Computed values

Q: What does HSE06 give for the oxygen-oxygen pair (O_C–O_C) in 4H-SiC in P6_3mc (4H polytype, charge -1, spin 1/2, on the hexagonal site of C and the hexagonal site of C, about C1 symmetry, nucleus: C with 4 Si at 1.86 to 1.94 Å, 4.68 Å from the atom with the most spin)?
A: The A_iso(¹³C) is 31.4 MHz, the axial component b of the carbon-13 hyperfine tensor (A∥ = a + 2b) is 2.16 MHz, the net spin within the atom's Voronoi cell is 0.025 electrons, the spin-up minus spin-down s occupation in the atom's PAW sphere is 0.005 electrons and the p-orbital spin population in the atom's PAW sphere is 0.011 electrons.

Task: estimate the DD-PBE0 on HSE06 geometries result for substitutional oxygen in diamond (C) (charge +1, spin 1/2, about C3v symmetry, nucleus: C with 4 C at 1.48 to 1.54 Å, 1.48 Å from the atom with the most spin, mean of 3 alike).
Answer: A_iso(¹³C) -25.7 MHz, axial component b of the carbon-13 hyperfine tensor (A∥ = a + 2b) 1.22 MHz and net spin within the atom's Voronoi cell -0.001 electrons